Computed values

Formula, System, Functional, Remark, Result
substitutional chlorine impurity (Cl_O) in low-density (4.75 g cm⁻³) amorphous InGaZnO4, "at an O site originally bonded to Ga at 1.80 Å, Zn at 1.91 Å, Zn at 2.10 Å", HISS, a learned potential made the glass; not checked against measurements; one site in one model, (+/-) CTL below the CBM -0.11 eV
an O vacancy in amorphous In-Ga-Zn oxide (In:Ga:Zn = 1:3:2), 168-atom sample no. 3, DD-PBE0, a learned potential made the glass; not checked against measurements, "+2/0 transition level depth below the conduction band edge, from the global-minimum site of each charge state 0.72 eV"
interstitial O in amorphous In-Ga-Zn oxide (In:Ga:Zn = 2:1:1), "at a site where it rests at charge 0 as a peroxide ion, with O bonded to In at 2.25 Å, In at 2.38 Å, In at 2.43 Å, and O bonded to In at 2.27 Å, Ga at 2.34 Å, In at 2.47 Å", HSE06 (relaxed in HSE06), "a learned potential made the glass; not checked against measurements, and a related check on crystals missed; the RPA puts such levels lower in energy; one site in one model; includes a lasting rearrangement of the glass", (0/2-) CTL below the CBM 0.78 eV
substitutional N on the O site in amorphous In-Ga-O (In:Ga = 1:1), "at an O site originally bonded to Ga at 1.84 Å, Ga at 1.86 Å, In at 2.08 Å", r2SCAN meta-GGA, "a learned potential made the glass; not checked against measurements, and a related check on crystals missed; the RPA puts such levels lower in energy; one site in one model", (+/-) CTL below the CBM 0.27 eV
N atom occupying the B lattice site of a freestanding h-BN single layer, -, dielectric-dependent range-separated hybrid r²SCAN, the conduction band edge is a weakly bound state; such values missed their lab check, (+/0) CTL below the CBM 5.21 eV; (0/-) CTL below the CBM 0.80 eV
a-In-Ga-Zn-O (In:Ga:Zn = 10:1:1) containing an O_i defect, "at a site where it rests at charge 0 as a peroxide ion, with O bonded to In at 2.23 Å, In at 2.25 Å, and O bonded to Zn at 1.97 Å, In at 2.26 Å, In at 2.41 Å", HISS, "a learned potential made the glass; not checked against measurements, and a related check on crystals missed; one site in one model", (0/2-) CTL below the CBM 0.77 eV; (0/2-) CTL above the VBM 2.21 eV
O-vacancy defect in a-In-Ga-Zn-O of metal composition In:Ga:Zn = 3:1:2 (atomic), 168-atom sample no. 3, HISS, a learned potential made the glass; not checked against measurements, "+2/0 transition level depth below the conduction band edge, from the global-minimum site of each charge state -0.06 eV"
O-vacancy defect in a-In-Ga-Zn-O of metal composition In:Ga:Zn = 1:3:6 (atomic), mean over sites, DD-PBE0, "a learned potential made the glass; not checked against measurements; some of its traps are shallow in r2SCAN, and may ionise in a larger cell", "(2+/0) CTL below the CBM 0.54 eV; (+2/0) charge transition level below the conduction band minimum, after any downhill hop in each charge state 0.45 eV; ε(+2/0) below the CBM, with both charge states at the same site 0.68 eV"
substitutional N on the O site in amorphous In-Ga-O (In:Ga = 3:1), "at an O site originally bonded to Ga at 1.82 Å, In at 2.23 Å, In at 2.24 Å", HSE06 (relaxed in HSE06), "a learned potential made the glass; not checked against measurements, and a related check on crystals missed; one site in one model", (+/0) CTL below the CBM 0.44 eV; (0/-) CTL below the CBM 0.58 eV; (+/-) CTL above the VBM 1.80 eV; (+/0) CTL above the VBM 1.87 eV; (0/-) CTL above the VBM 1.73 eV
interstitial O2 in amorphous In-Zn-O (In:Zn = 1:2), "at a site beside a void where it rests at charge 0 as a triplet O2 molecule, with O bonded to no metal, and O bonded to Zn at 2.34 Å, Zn at 2.44 Å", HISS, "a learned potential made the glass; not checked against measurements, and a related check on crystals missed; one site in one model", (-/2-) CTL below the CBM 0.62 eV
substitutional N on the O site in amorphous Ga-Zn-O (Ga:Zn = 1:1), "at an O site originally bonded to Ga at 1.84 Å, Ga at 1.86 Å, Zn at 1.94 Å", DD-PBE0, "a learned potential made the glass; not checked against measurements, and a related check on crystals missed; a single hole may be bound too weakly; one site in one model", (+/0) CTL below the CBM 2.04 eV; (0/-) CTL below the CBM 1.29 eV; (+/0) CTL above the VBM 1.78 eV; (0/-) CTL above the VBM 2.52 eV
nitrogen substituting for oxygen in amorphous indium gallium zinc oxide (In:Ga:Zn = 1:1:4), "at an O site originally bonded to Zn at 1.94 Å, Zn at 1.99 Å, Zn at 2.01 Å, Zn at 2.02 Å", DD-PBE0, "a learned potential made the glass; not checked against measurements, and a related check on crystals missed; one site in one model; may include the glass's own relaxation; includes a lasting rearrangement of the glass", (+/-) CTL below the CBM 1.11 eV; (+/-) CTL above the VBM 2.19 eV
O interstitial in an amorphous In-Zn mixed oxide (In:Zn = 2:1 by moles of metal), "at a site where it rests at charge 0 as a peroxide ion, with O bonded to Zn at 1.96 Å, In at 2.20 Å, In at 2.56 Å, and O bonded to Zn at 2.03 Å, In at 2.23 Å", HISS, "a learned potential made the glass; not checked against measurements, and a related check on crystals missed; one site in one model", (0/2-) CTL below the CBM 0.85 eV; (0/2-) CTL above the VBM 1.84 eV
peroxy linkage formed by self-trapped holes (charge state +2) in an amorphous oxide of Ga and Zn in the atomic ratio 2:1, "on atoms within a few Å of an O site at the top of the valence band, originally bonded to Ga at 1.82 Å, Zn at 1.90 Å, Zn at 1.93 Å", HSE06 hybrid DFT, "a learned potential made the glass; not checked against measurements, and a related check on crystals missed; one site in one model", (2+/0) CTL below the CBM 2.55 eV; (2+/0) CTL above the VBM 0.76 eV
substitutional F on the O site in amorphous In-Zn-O (In:Zn = 1:1), "at an O site originally bonded to Zn at 1.95 Å, In at 2.07 Å, Zn at 2.08 Å, In at 2.14 Å", HSE06 (relaxed in HSE06), "a learned potential made the glass; not checked against measurements; one site in one model; the ion has left its site, so it's more like an interstitial near a neutral vacancy", (+/-) CTL below the CBM -1.37 eV
interstitial H in amorphous In-Ga-Zn oxide (In:Ga:Zn = 3:2:1), mean over sites, HSE06 hybrid DFT, a learned potential made the glass; not checked against measurements; the RPA puts such levels lower in energy, energy below the CB edge at which the +1 and -1 charge states have equal formation energies (only the hydride counted for -1) -1.02 eV